DFT results

crystal & system & theory & remark & result \\
\hline
oxygen vacancy with incorporated fluorine near the interface between amorphous Al₂O₃ and the amorphous In₃GaZn₂O₈ beneath it & 0.4 Å deep in a-In₃GaZn₂O₈, measured from interface 1 & hybrid DFT (HSE06) & one site in one model; a lower structure may be missing; not checked against measurements & binding energy (positive if bound) relative to interstitial F 5.9 Å into the amorphous In₃GaZn₂O₈, Fermi level at the VBM of amorphous In₃GaZn₂O₈ 0.81 eV; E_B, positive when bound, relative to interstitial F 5.9 Å deep in amorphous In₃GaZn₂O₈, E_F at the centre of the amorphous In₃GaZn₂O₈ gap 0.81 eV; E_b (positive if bound) vs. interstitial F 5.9 Å into amorphous In₃GaZn₂O₈, E_F at the conduction band minimum of amorphous In₃GaZn₂O₈ 0.81 eV \\
reaction Ir(EtCp)* + H* → Ir* + EtCpH* on Si-terminated IrSi(011) (axes b < a < c) & EtCpH: 1-ethylcyclopentadiene & optB88-vdW//rev-vdW-DF2 & this method puts whole depositions too far uphill & reaction energy with each species adsorbed separately 0.88 eV \\
silicon–nitrogen bond rupture in a cluster model of polysilazane or hydrogen-rich nitride, SiH₂(NH₂)-NHSiH₃, through acid hydrolysis with the H₃O⁺ ion in aqueous media & plus 3 explicit H2O, etchant conc. 1 M, proceeding associatively & ωB97M-V/SMD//B3LYP-D4 & this method missed its lab check & Gibbs free energy of association of the separated reactants into the reactant complex at 25 °C -7.5 kJ/mol; free energy of intermediate 1 (adduct) at 25 °C with respect to the separated reactants -18.9 kJ/mol; relative Gibbs energy of the adduct INT2 (25 °C, separated reactants as zero) -6.0 kJ/mol; G_rel of the 3rd TS (H transfer, T = 25 °C, zero at separated reactants) 2.2 kJ/mol; G_rel of the 3rd intermediate (adduct, T = 25 °C, zero at isolated reactants) -47.5 kJ/mol; product-complex free energy at 25 °C, referenced to the free reactants -59.3 kJ/mol \\
gaseous TaI & name: tantalum monoiodide & B2GP-PLYP-D3(BJ)//ωB97X-D3(BJ) & not checked against measurements; includes a large, rough spin-orbit shift; a ground state's spin is unsure & adiabatic electron affinity E_ea 1.80 eV \\